DFT results

MgMnO2 [P2_1/m] was studied in r2SCAN+U, where its electron mass in a direction 15° away from the perpendicular to the b–c plane equals 0.36 m₀ and its effective mass of electrons in the plane perpendicular to that direction equals 0.35 m₀.